First-principles data

1. low-density a-InGaZnO₄ model with ρ = 5.53 g·cm⁻³, O atom (bonded to 1 In, 1 Ga and 1 Zn; 3.12 Å from the defect) at interstitial H (charge -1; as a hydroxyl; nearest metals Ga at 2.4 Å, In at 2.6 Å, In at 2.7 Å, Ga at 2.7 Å and Ga at 2.9 Å): HSE06 on r²SCAN geometries (remark: such values missed their lab check; a learned potential made the glass; metals trap two of the electrons, and in HSE06 such forms are almost never as stable as charge +1) ¹⁷O quadrupolar coupling constant C_Q -5.00 MHz